DFT results

[DFT (LDA)] CSn2 (Imma) (remark: doubtful): electronic density of states near the Fermi level (within about 0.2 eV) = 0.387 states/eV per atom